Calculations on the band of the symmetric C-H stretch of CH3 bonded to N (4 modes per cell) at the reacting site after the step O-Mo(NMe2)3* → O-MoH(NMe2)2* + MeN=CH2 (earlier: Mo(NMe2)4 binds at O-H and loses NMe2 as HNMe2) on alpha-cristobalite SiO2 (101) surface carrying 4.9 × 10¹⁴ single silanols/cm² (1.6 nm² per periodic cell) with rev-vdW-DF2 (remark: such values missed their lab check in r2SCAN+rVV10; the product may have lower forms) yield a harmonic vibrational frequency (intensity-weighted average) of 2893 cm^-1.